Simulation summary

MS0 gives CuAsS (space group P-3m1, No. 164) ((10-10) in-plane biaxial strain of -2.4%) an average DOS within approximately ±0.2 eV of the Fermi level of 0.231 states/eV per atom, an energy relative to the unstrained structure of 9.745 meV/atom and an avg. in-plane stress (+ = tension) of -2.861 GPa.
HSE predicts that TiHfN2 (space group R-3m) has an average DOS within approximately ±0.2 eV of the Fermi level of 0.324 states/eV per atom and a mean carrier speed at the Fermi energy of 7.765 10⁵ m/s.
PBEsol+D3(BJ) gives La2InSi (space group P4/mmm, No. 123) (at the lattice parameters of La2InGa) an average DOS within approximately ±0.2 eV of the Fermi level of 1.011 states/eV per atom.
GGA-PBEsol predicts that marcasite iron ditelluride (at a pressure of 3 GPa) has an average DOS within approximately ±0.2 eV of the Fermi level of 0.119 states/eV per atom, a G_VRH of 86.59 GPa, a Young's modulus E in the Hill approximation of 211.2 GPa, a ν_VRH of 0.220, an isotropic aggregate VP of 5.272 km/s and a polycrystalline transverse sound velocity of 3.160 km/s.